Simulation summary

When CaNiPt2Al2 (Cmmm) is calculated with GAM, the density of electronic states g(E) within roughly 0.4 eV on either side of the Fermi level is 0.365 states/eV per atom, the G_Hill is 73.99 GPa, the Young's modulus E in the Hill approximation is 183.7 GPa, the maximum phonon frequency at Γ (simulation cell) is 382.6 cm^-1, the ΔE_mix vs. P6/mmm CaNi3Al2 and P6/mmm CaPt3Al2 is -36.08 meV/atom and the Poisson's ratio (Voigt–Reuss–Hill average) is 0.241.

We ran r²SCAN on Sr2Ru4Ge2AsP (Amm2, No. 38) and found that its density of electronic states g(E) within roughly 0.4 eV on either side of the Fermi level is 0.442 states/eV per atom, its maximum phonon frequency at Γ (simulation cell) is 381.9 cm^-1 and its ΔE_mix vs. I4mm SrRu2GeP and I4mm SrRu2GeAs is -1.430 meV/atom.

We ran r²SCAN on intermetallic CrMoRu (Imma, No. 74) and found that its density of electronic states g(E) within roughly 0.4 eV on either side of the Fermi level is 0.739 states/eV per atom and its maximum phonon frequency at Γ (simulation cell) is 402.0 cm^-1.

When Sc6CoRu3Ni2 (I4mm) is calculated with GGA-PBEsol, the density of electronic states g(E) within roughly 0.4 eV on either side of the Fermi level is 0.464 states/eV per atom, the G_Hill is 64.68 GPa, the Young's modulus E in the Hill approximation is 167.8 GPa, the maximum phonon frequency at Γ (simulation cell) is 313.0 cm^-1, the ΔE_mix vs. P4/mmm Sc3Ru2Ni and P4/mmm Sc3Co2Ni is -6.913 meV/atom and the Poisson's ratio (Voigt–Reuss–Hill average) is 0.297.